| Crystal | Space group | Theory | Average volume per atom [Å³ per atom] |
|---|---|---|---|
| InYN₂ | P2₁/m | DFT-PBEsol | 13.5 |